Simulation summary

W(110), with half a layer of O in threefold hollows (2×1), reaction MoO2Cl2 → MoO2Cl* + Cl*, 1.13 nm² cell / r2SCAN+rVV10 (remark: not checked against measurements; a structure isn't fully relaxed; other bonds change too) / reaction energy (from the separated reactants to the adsorbed products, with the surface annealed): -2.91 eV